Calculated properties

Within vdW-DF2, CdHgSe2 in R3m (remark: without LO-TO splitting) is found to have a highest Γ-point phonon frequency of 163 cm^-1.

Within PBEsol, YRh in #194 (remark: without LO-TO splitting) is found to have a highest Γ-point phonon frequency of 189 cm^-1.

MgNi2Ga in P4/mmm was studied in PET-OMat-S (machine-learned potential) (remark: without LO-TO splitting), where its highest Γ-point phonon frequency equals 339 cm^-1.

Within r2SCAN, La2Rh4FeNiB2 in #139 (remark: without LO-TO splitting) is found to have a highest Γ-point phonon frequency of 587 cm^-1.

Mg2Zn2SSe3 in #156 (ε = +2% along [11-20], all other strain components zero) was studied in PBEsol (remark: without LO-TO splitting), where its highest Γ-point phonon frequency equals 358 cm^-1.

Within r2SCAN, Ba3Lu4O9 in #146 ((10-10) biaxial strain, ε∥ = +2.4%, ε⊥ = 0) (remark: without LO-TO splitting) is found to have a highest Γ-point phonon frequency of 642 cm^-1.

ZrTe in Pnma (on the lattice of TiTe) was studied in PBEsol (remark: without LO-TO splitting), where its highest Γ-point phonon frequency equals 282 cm^-1.

Hf6MoWCo4 in #139 (at the lattice parameters of Al6MoWCo4) was studied in r2SCAN (remark: without LO-TO splitting), where its highest Γ-point phonon frequency equals 297 cm^-1.

Within r2SCAN, ScCuIn in #194 (remark: without LO-TO splitting) is found to have a highest Γ-point phonon frequency of 257 cm^-1.

Within GFN1-xTB (tight binding), Si3CGe2 in #119 (-1.2% strain applied along the [110] axis) (remark: without LO-TO splitting) is found to have a highest Γ-point phonon frequency of 462 cm^-1.

Within PBEsol, Al3P2As in I-4m2 (+0.5% biaxial strain in the (001) plane) (remark: without LO-TO splitting) is found to have a highest Γ-point phonon frequency of 433 cm^-1.

Within PET-OMAD-S (machine-learned potential), YRh4CuGa2 in #123 (remark: without LO-TO splitting) is found to have a highest Γ-point phonon frequency of 244 cm^-1.

Within MACE-MPA-0 (machine-learned potential), SrMg2H6 in #123 (pressure: 4 GPa) (remark: without LO-TO splitting) is found to have a highest Γ-point phonon frequency of 1947 cm^-1.

Mg6S5Se in #164 was studied in MACE-MPA-0 (machine-learned potential) (remark: without LO-TO splitting), where its highest Γ-point phonon frequency equals 392 cm^-1.

Zr3ZnAl2 in #123 was studied in PET-MAD-S 1.6 (machine-learned potential) (remark: without LO-TO splitting), where its highest Γ-point phonon frequency equals 311 cm^-1.

Within PBEsol, MgAg2GeSe4 in I-42m (on the lattice of MgAg2SnSe4) (remark: without LO-TO splitting) is found to have a highest Γ-point phonon frequency of 263 cm^-1.